* B6NP5 (space group Pmm2), +1.5% (001) biaxial strain: HSE onset of strong absorption (10 per μm) 4.412 eV, reflectance at 589 nm 23.38 %, refractive index at 589 nm 2.872, extinction coefficient at 589 nm 0.011, refractive index at 193 nm 4.215, extinction coefficient at 193 nm 1.471
* MoW3O12 (space group I4mm): PBE0 calculated band gap 2.13 eV
* SrCuMnGe2 (space group I-4m2), +2% uniaxial strain along [001]: GGA-PBEsol mean transverse strain -0.621 %
* B5AlN4P2 (space group R3), +1% (0001) biaxial strain: AM05 mean electron effective mass 0.78 electron masses
* Zr3S2SeTe3 (space group R3): HSE06+D3(BJ) (remark: doubtful) calculated smallest direct gap 0.924 eV
* C5H4N2O2 (space group P21/m): HSE06+D3(BJ) calculated smallest direct gap 4.362 eV
* Pd3MnZr4 (space group P4/mmm): PET-OMat-S (machine-learned potential) elastic constant C44 35.98 GPa, Poisson's ratio (Hill average) 0.409, longitudinal speed of sound in a polycrystal 4.461 km/s, transverse speed of sound in a polycrystal 1.749 km/s, elastic Debye temperature 224.9 K
* Sn3Ta2S6Se4 (space group P3m1), external pressure of 0.5 GPa: rev-vdW-DF2 density of states within about 0.4 eV of the Fermi level 0.285 states/eV per atom
* Tl4Ca2SrO9 (space group R32): GW (G0W0@PBE) calculated band gap 0.91 eV
* Re7V (space group P4/mmm): PET-OMat-S (machine-learned potential) volume 14.9 Å³ per atom
* CuAlS2 (space group P63/mmc): HSE onset of strong absorption (10 per μm) 3.860 eV, reflectance at 589 nm 18.04 %, refractive index at 589 nm 2.477, extinction coefficient at 589 nm 0.000, refractive index at 193 nm 2.836, extinction coefficient at 193 nm 1.044 [measured: CuAlS2 (chalcopyrite, I-42d): refractive index 2.4]
* Re2Y2CSi2 (space group C2/m): GGA-PBEsol density of states within about 0.2 eV of the Fermi level 0.538 states/eV per atom